Calculations on the Vac_In× defect in In2AlP2Sb (P-3m1) (24-atom cell) with r²SCAN yield a density of states within about 0.4 eV of the Fermi level of 0.326 states/eV per atom. With optB88-vdW, we obtain for Ga substituting for Ge (next to 2 Ge and 6 Pt) in Pt8Ge3Si5 (Pm) (1 in 6) a density of states within about 0.4 eV of the Fermi level of 0.257 states/eV per atom.